Calculated properties

When CH3CH(CH2)NCHCNC(CH2)CH2* dissociation to CH3CH(CH)NCHCNC(CH2)CH2* + H* at the (111) surface of nickel is calculated with harmonic transition-state theory on rev-vdW-DF2 (remark: this method missed its lab check on barriers), the log10 of the forward rate constant in s⁻¹ (200 °C) is 9.9, the log10 of the forward rate constant in s⁻¹ (300 °C) is 10.5, the log10 of the forward rate constant in s⁻¹ (400 °C) is 11.0 and the log10 of the backward rate constant in s⁻¹ (300 °C, per site at unit coverages) is 7.9.

When Ti(C2H5)Br3(ads) → Ti(C2H4)Br3(ads) + H(ads) on Al-terminated γ-TiAl(110) is calculated with harmonic transition-state theory on rev-vdW-DF2 (remark: this method missed its lab check on barriers; further bonds break past the saddle), the log10 of the forward rate constant in s⁻¹ (200 °C) is 4.0, the log10 of the forward rate constant in s⁻¹ (300 °C) is 5.6, the log10 of the forward rate constant in s⁻¹ (400 °C) is 6.7 and the log10 of the backward rate constant in s⁻¹ (300 °C, per site at unit coverages) is 5.5.

When the reaction Mo(N(CH3)2)4* → Mo(CH3NCH2)(N(CH3)2)3* + H* on Mo(321) is calculated with harmonic transition-state theory on r2SCAN+rVV10//rev-vdW-DF2 (remark: the same calculation in rev-vdW-DF2 missed its lab check on barriers; the barrier may be far too high, as the path may not begin at the reactant's lowest pose), the log10 of the forward rate constant in s⁻¹ (200 °C) is 8.6, the log10 of the forward rate constant in s⁻¹ (300 °C) is 9.4, the log10 of the forward rate constant in s⁻¹ (400 °C) is 10.0, the log10 of the backward rate constant in s⁻¹ (300 °C, per site at unit coverages) is 0.2 and the log10 of the reaction probability per collision from the gas (300 °C) is 0.0.

We ran harmonic transition-state theory on optB88-vdW//rev-vdW-DF2 on the reaction CH2C(C)C(C)CH2* → 2 CH2CC* on Ru(10-15) (remark: the same calculation in rev-vdW-DF2 missed its lab check on barriers) and found that its log10 of the forward rate constant in s⁻¹ (200 °C) is 4.5, its log10 of the forward rate constant in s⁻¹ (300 °C) is 6.1, its log10 of the forward rate constant in s⁻¹ (400 °C) is 7.2 and its log10 of the backward rate constant in s⁻¹ (300 °C, per site at unit coverages) is 0.6.